Computed values

Σ59 (553)[1-10] symmetric tilt grain boundary in fcc Al; r²SCAN (remark: this method missed its lab check); grain-boundary energy γGB 0.596 J/m^2; area-normalised excess volume 0.36 angstrom
Σ75 (7-51)[11-2] symmetric tilt grain boundary in bcc W; r²SCAN (remark: this method missed its lab check); grain-boundary energy γGB 2.74 J/m^2; area-normalised excess volume 0.26 angstrom
Σ19 (116)[1-10] symmetric tilt grain boundary in fcc Cu; r²SCAN (remark: this method missed its lab check; may include another fault beside the boundary; a lower structure may exist; may depend on the cell's size); grain-boundary energy γGB 0.765 J/m^2; area-normalised excess volume 0.17 angstrom
the (32-53) twin boundary in WC-type TaN; RPBE (remark: not checked against measurements; a lower structure may exist); grain-boundary energy, γGB 2.850 J/m^2
Σ29(730)[001] STGB in a bicrystal of fcc Ir; RPBE (remark: the same calculation in r2SCAN missed its lab check); grain-boundary energy, γGB 1.698 J/m^2
Σ51 (551)[1-10] symmetric tilt grain boundary in rock-salt HfN; RPBE (remark: not checked against measurements; a lower structure may exist); grain-boundary energy, γGB 1.572 J/m^2
Σ75 (7-51)[11-2] symmetric tilt grain boundary in fcc Rh; GGA-PBEsol (remark: the same calculation in r2SCAN missed its lab check); grain-boundary energy, γGB 1.507 J/m^2
Σ11 (332)[1-10] symmetric tilt grain boundary in diamond-cubic Ge; r²SCAN (remark: not checked against measurements; may depend on the cell's size); grain-boundary energy, γGB 0.363 J/m^2; excess volume normalized by grain boundary area 0.04 angstrom
(32-52) twin in hcp Hf; RPBE (remark: the same calculation in r2SCAN missed its lab check; a lower structure may exist; may depend on the cell's size; the boundary is a wide layer); grain-boundary energy, γGB 0.859 J/m^2
the (21-33) twin boundary in WC-type MoP; RPBE (remark: not checked against measurements); grain-boundary energy, γGB 1.399 J/m^2
the Σ11 (113)[1-10] symmetric tilt grain boundary in fluorite CoSi2; r²SCAN (remark: not checked against measurements); grain-boundary energy γGB 1.024 J/m^2; area-normalised excess volume 0.06 angstrom
Σ57 (871)[-111] symmetric tilt grain boundary in bcc Ta; r²SCAN (remark: this method missed its lab check); grain-boundary energy γGB 0.924 J/m^2; area-normalised excess volume 0.05 angstrom
the Σ19 (532)[-111] symmetric tilt grain boundary in CsCl-type IrAl; GGA-PBEsol (remark: not checked against measurements; may depend on the cell's size); grain-boundary energy, γGB 1.200 J/m^2
Σ83 (119)[1-10] symmetric tilt grain boundary in rock-salt ZrN; r²SCAN (remark: not checked against measurements); grain-boundary energy γGB 2.17 J/m^2; area-normalised excess volume 1.06 angstrom
the (10-14)[1-210] symmetric tilt grain boundary in hcp Re; GGA-PBEsol (remark: the same calculation in r2SCAN missed its lab check); grain-boundary energy, γGB 1.498 J/m^2
the Σ13 (510)[001] symmetric tilt grain boundary in CsCl-type NiAl; r²SCAN (remark: not checked against measurements); grain-boundary energy γGB 1.153 J/m^2; area-normalised excess volume 0.30 angstrom